Simulation summary

Task: estimate the HSE06 result for a Sc_{Al} center in corundum (aluminium oxide) (in its lowest form at each charge) (remark: the supercell may bias an open shell's anisotropy; not checked against measurements).
Answer: ε(+1/0) − E_VBM at ΔV/V = -1.5% (hydrostatic) 0.135 eV, ε(+1/0) − E_VBM at ΔV/V = +1.5% (hydrostatic) 0.215 eV, defect level E(+1/0) − Ev, (001) biaxial strain of -2% 0.049 eV, defect level E(+1/0) − Ev, (001) biaxial strain of +2% 0.130 eV, Fermi level above EV at which the stable charge state changes between +1 and 0, for the lowest-energy defect orientation at -1% strain under uniaxial stress along [100] 0.158 eV and Fermi level above EV at which the stable charge state changes between +1 and 0, for the lowest-energy defect orientation at +1% strain under uniaxial stress along [100] 0.168 eV

Task: estimate the HSE06 result for an Y_{Hf}-H_{i} pair in hafnium zirconate (Pc) (an ordered alloy, in its lowest form at each charge) (remark: the supercell may bias an open shell's anisotropy; not checked against measurements).
Answer: ε(+1/0) − E_VBM at ΔV/V = -1.5% (hydrostatic) 0.428 eV, ε(+1/0) − E_VBM at ΔV/V = +1.5% (hydrostatic) 0.471 eV, defect level E(+1/0) − Ev, (001) biaxial strain of -2% 0.426 eV, defect level E(+1/0) − Ev, (001) biaxial strain of +2% 0.482 eV, (+1/0) charge transition level above the VBM at -1% strain under uniaxial stress along [100] 0.462 eV and (+1/0) charge transition level above the VBM at +1% strain under uniaxial stress along [100] 0.437 eV

Q: What does HSE06 give for Sc on Hf's site next to interstitial Cu in monoclinic HfO2 (P21/c) (in its lowest form at each charge) (remark: the supercell may bias an open shell's anisotropy; not checked against measurements)?
A: The ε(+1/0) − E_VBM at ΔV/V = -1.5% (hydrostatic) is 2.834 eV, the ε(+1/0) − E_VBM at ΔV/V = +1.5% (hydrostatic) is 2.842 eV, the defect level E(+1/0) − Ev, (001) biaxial strain of -2% is 2.799 eV, the defect level E(+1/0) − Ev, (001) biaxial strain of +2% is 2.860 eV, the (+1/0) charge transition level above the VBM at -1% strain under uniaxial stress along [100] is 2.832 eV and the (+1/0) charge transition level above the VBM at +1% strain under uniaxial stress along [100] is 2.844 eV.

Task: estimate the HSE06 result for a Zr_{Sc}-H_{i} pair in cubic scandium(III) oxide (in its lowest form at each charge) (remark: the pair may not be bound; not checked against measurements).
Answer: ε(0/-2) − E_VBM at ΔV/V = -1.5% (hydrostatic) 5.537 eV, ε(0/-2) − E_VBM at ΔV/V = +1.5% (hydrostatic) 5.431 eV, charge transition level ε(0/-2) relative to the VBM at -2% biaxial strain in the (001) plane, most favorable defect orientation 5.501 eV, charge transition level ε(0/-2) relative to the VBM at +2% biaxial strain in the (001) plane, most favorable defect orientation 5.317 eV, Fermi level above EV at which the stable charge state changes between 0 and -2, for the lowest-energy defect orientation at -1% strain under uniaxial stress along [110] 5.479 eV and Fermi level above EV at which the stable charge state changes between 0 and -2, for the lowest-energy defect orientation at +1% strain under uniaxial stress along [110] 5.450 eV

Q: What does HSE06 give for S on O's site next to interstitial O in beta-Ga2O3 (C2/m) (in its lowest form at each charge) (remark: the pair may not be bound; its two charges lie on unlike sites or axes; not checked against measurements)?
A: The ε(0/-2) − E_VBM at ΔV/V = -1.5% (hydrostatic) is 4.179 eV, the ε(0/-2) − E_VBM at ΔV/V = +1.5% (hydrostatic) is 3.985 eV, the defect level E(0/-2) − Ev, (001) biaxial strain of -2% is 4.316 eV, the defect level E(0/-2) − Ev, (001) biaxial strain of +2% is 3.753 eV, the (0/-2) charge transition level above the VBM at -1% strain under uniaxial stress along [100] is 4.111 eV and the (0/-2) charge transition level above the VBM at +1% strain under uniaxial stress along [100] is 4.049 eV.

Q: What does HSE06 give for vanadium (V, which isn't a vacancy) on Si's site next to a vacancy of Si in 4H-SiC (P63mc) (in its lowest form at each charge) (remark: the spin is unsure; not checked against measurements)?
A: The ε(-2/-3) − E_VBM at ΔV/V = -1.5% (hydrostatic) is 2.722 eV, the ε(-2/-3) − E_VBM at ΔV/V = +1.5% (hydrostatic) is 2.611 eV, the defect level E(-2/-3) − Ev, (001) biaxial strain of -2% is 2.724 eV, the defect level E(-2/-3) − Ev, (001) biaxial strain of +2% is 2.447 eV, the Fermi level above EV at which the stable charge state changes between -2 and -3, for the lowest-energy defect orientation at -1% strain under uniaxial stress along [100] is 2.633 eV and the Fermi level above EV at which the stable charge state changes between -2 and -3, for the lowest-energy defect orientation at +1% strain under uniaxial stress along [100] is 2.598 eV.